Calculations on a 2D sheet of Ga4In2SeTe5 (Cm) (2-layer slab) with DFT-LDA yield a harmonic average of the effective mass of holes over crystal directions of 0.664 mₑ.
With HSE06+D3, we obtain for Br4H4O3SZr4 (R3m) a harmonic average of the effective mass of holes over crystal directions of 1.742 mₑ and an energy relative to the composition-weighted average of ZrSHBr and ZrOHBr in their R3m forms of 8.387 meV per atom.